formula, symmetry, system, method, remark, surface energy [J/m²], observed
BaMgO2, Pnma, "(010) face, 5.2 Å film", rigid-ion Morse (force field), -, 1.22, -
BiBr6CsLi2, R-3, "(11-20) face, 10.4 Å film", HISS, doubtful: it includes the strain energy of another functional's geometry, 0.15, -
Pt2Se3TaTe3, Cm, "(010) face, 5.8 Å film", MACE-MPA-0 (machine-learned potential), -, 0.50, -
LuRhSn, P-62m, "(10-10) face, 13.0 Å film", r2SCAN+SOC, doubtful: it includes the strain energy of another functional's geometry, 1.49, -
wolframite-type ScNbO4, P2/c, "(110) surface, 3.7 Å film", MACE-MPA-0+D3(BJ) (machine-learned potential), -, 1.32, -
IrNi2Rh, I-4m2, "(100) face, 7.2 Å film", MS1, doubtful: it includes the strain energy of another functional's geometry, 2.81, -
RhRuTiZn, P4mm, "(110) face, 6.5 Å film", r2SCAN+SOC, -, 2.26, -
Pt2ZnSi2, C2/m, "(110) surface, 12.4 Å film", GGA-PBEsol, -, 1.49, -
Ba3FeO6Sb2, P-3m1, "(10-10) face, 10.0 Å film", GGA-PBEsol, not the ground state, 0.55, -
BaPt4Si4, I4/m, "(100) face, 12.7 Å film", GGA-PBEsol, -, 1.36, -
ordered MgSe0.5Te0.5, R3m, "(11-20) face, 6.6 Å film", GGA-PBEsol, -, 0.42, -
Cu3Ni, P4/mmm, "(110) face, 5.3 Å film", GGA-PBEsol, -, 2.10, -
C4Si3Ti, Cm, "(010) face, 7.8 Å film", r2SCAN+D3(BJ)-ATM, -, 2.47, -
TaNb2VC2, P3m1, "(11-20) surface, 7.7 Å film", MACE-MPA-0 (machine-learned potential), -, 2.84, -
Au4Ca2MgSr, R-3m, "(10-10) face, 5.7 Å film", HSE06 hybrid DFT, doubtful: it includes the strain energy of another functional's geometry, 0.64, -
AsMgPd2, Pnma, "(001) face, 8.4 Å film", PET-MAD-S 1.6 (machine-learned potential), -, 1.01, -
Au4LaMg2Zn, R-3m, "(10-10) face, 6.5 Å film", MS-PBEl, doubtful: it includes the strain energy of another functional's geometry, 0.98, -
AlO3V, P21/m, "(100) face, 9.8 Å film", HSE06 hybrid DFT, not the ground state, 1.53, -
chromium, Im-3m, "(311) face, 11.5 Å film", r2SCAN meta-GGA, -, 3.89, "Cr (bcc, Im-3m): mean surface energy 2.2 J/m²"
Hf5InRu4, P4/mmm, "(101) face, 9.4 Å film", HSE06 hybrid DFT, doubtful: it includes the strain energy of another functional's geometry, 2.49, -
Ti6N2O, P-31m, "(10-10) surface, 13.4 Å film", SevenNet-l3i5 (machine-learned potential), -, 1.66, -
Yb2OS2, P21/c, "(010) surface, 6.7 Å film", HSE06 hybrid DFT, doubtful: it includes the strain energy of another functional's geometry, 1.15, -
PtV7, I4/mmm, "(100) face, 4.2 Å film", r2SCAN+SOC, doubtful: it includes the strain energy of another functional's geometry, 2.78, -
SbTeY2, P4/mmm, "(110) face, 18.3 Å film", GGA-PBEsol, -, 0.54, -
MnNiP, P4/nmm, "(001) face, 11.6 Å film", PET-OMat-S (machine-learned potential), -, 1.57, -
CuSb2Y, P4/nmm, "(100) face, 8.5 Å film", MACE-MPA-0 (machine-learned potential), -, 0.65, -
AuO2Y, R-3m, "(10-10) face, 10.2 Å film", r2SCAN meta-GGA, -, 1.90, -
Pt8Ta, I4/mmm, "(110) face, 11.8 Å film", WC, doubtful: it includes the strain energy of another functional's geometry, 2.21, -
P4PdSr3, Immm, "(100) face, 11.5 Å film", r2SCAN meta-GGA, -, 1.05, -
CuHgIS, Pna21, "(010) face, 8.3 Å film", PET-OMat-S (machine-learned potential), -, 0.18, -
Ni2MnGa, I4/mmm, "(100) surface, 5.6 Å film", DFT-LDA, doubtful: it includes the strain energy of another functional's geometry, 2.31, -
CdCu2GeSeTe3, Cm, "(010) face, 4.3 Å film", r2SCAN meta-GGA, -, 0.38, -